a Si dangling bond (backed by three O) near the interface of SiO2 on Si(001) (model 2), 2.6 Å into the amorphous SiO2 from interface 1, total charge +1, reaction: Si-H + H on an anion → bare Si + H2 / r²SCAN (remark: one path at one site in one model; the reactants have a lower arrangement; only H's modes are counted; the same calculation in HSE06 missed its lab check) / zero-point correction to the forward barrier (with hydrogen): -0.159 eV / zero-point correction to the forward barrier (with deuterium): -0.113 eV / zero-point correction to the reverse barrier (with hydrogen): -0.026 eV / zero-point correction to the reverse barrier (with deuterium): -0.018 eV / zero-point correction to the reaction energy (with hydrogen): -0.133 eV / zero-point correction to the reaction energy (with deuterium): -0.094 eV
alpha-Al2O3 [R-3c], Nb on Al's site, charge -1, 3 unpaired electrons, no free-carrier scattering, 1e20 defects/cm³, 300 K, relaxation-time approximation / r2SCAN + T-matrix and Boltzmann transport (remark: this method missed its lab check on dopants that give free carriers; the defect's scattering is probably a little low; leaves out scattering by the defect's spin or reorientation) / phonon frequency (below which 50% of the heat is carried): 3.9 THz / phonon mean free path (below which 50% of the heat is carried): 43 nm
amorphous ternary oxide containing indium and gallium in a mole ratio of 1 to 2, H atom (of a hydroxyl; nearest O at 0.978 and 1.74 Å; its O has Ga at 1.92 Å (which has 5 O), In at 2.27 Å (6 O)) at interstitial H (charge -1; as a hydroxyl; nearest metals Ga at 2.3 Å, Ga at 2.6 Å, Ga at 2.7 Å, In at 2.8 Å and Ga at 3.1 Å) / HSE06 on r2SCAN geometries (remark: such values missed their lab check, which had only other elements; a learned potential made the glass; metals trap two of the electrons, and in HSE06 such forms are almost never as stable as charge +1; includes a lasting rearrangement of the glass) / quadrupole coupling C_Q of ²H: 0.248 MHz / field-gradient asymmetry η: 0.10
P(CH3)3* fragmentation step giving P(CH3)2* + CH3* on an Cu(111) slab / optB88-vdW//rev-vdW-DF2 (remark: not checked against measurements) / reaction energy (each species adsorbed separately): 0.95 eV
monoclinic ZrO2 [P2_1/c], Mn at the Zr position, ground-state configuration in each charge state / DD-r2SCAN (remark: the supercell may bias an open shell's anisotropy; not checked against measurements) / lowest principal value of the elastic dipole (positive if it expands the crystal) (charge -2, Fermi level at the valence band top): 1.5 eV / middle principal value of the elastic dipole (positive if it expands the crystal) (charge -2, Fermi level at the valence band top): 2.0 eV / highest principal value of the elastic dipole (positive if it expands the crystal) (charge -2, Fermi level at the valence band top): 10.5 eV
pre-reactive complex in the gas-phase reaction of HN(CH3)2 with Si(O)(OSiH3)3 to give CH3NHCH2 and Si(OH)(OSiH3)3, doublet; second reactant: a molecular model of a non-bridging oxygen, which is an Si-O radical; surface modeled: silica / ωB97X-D3(BJ) / C-H distance (bond that the reaction breaks): 1.10 Å / C-H Mayer bond order (bond that the reaction breaks): 0.96 / O-H distance (bond that the reaction forms): 2.73 Å / O-H Mayer bond order (bond that the reaction forms): 0.00
dehydrated a-SiO2 surface carrying free OH groups (1.4 per nm²) alongside strained, exposed Si atoms, C atom (bonded to 2 H, C and N; one of 2 alike) of intact adsorbed SiMe3(NEt2), θ = 0.69 nm⁻² / PBEsol ΔSCF on r2SCAN+rVV10 geometries (remark: not checked against measurements; one small patch, and a learned potential made the glass; the surface is metastable, as it has a lower form) / core-level C 1s binding-energy shift (relative to C bonded to 2 H, N and C in gaseous SiMe3(NEt2)): 0.61 eV
reactant complex of the gas-phase reaction Hf(CH3)2Cp2 + Si(OH)(CH3)(OSiH3)2 → Hf(OSi(CH3)(OSiH3)2)(CH3)Cp2 + CH4, singlet; second reactant: a molecular model of a silanol beside a methyl; surface modeled: a low-k organosilicate / ωB97X-D3(BJ) / H-C distance (bond that the reaction forms): 2.16 Å / H-C Mayer bond order (bond that the reaction forms): 0.10